Computed values

SevenNet-0 (machine-learned potential) predicts that Ba2SrO3 in C2/m (C2 order) has a shear sound speed (polycrystalline) of 2.466 km s⁻¹ and an elastic-constant Debye temperature T_D of 298.9 K.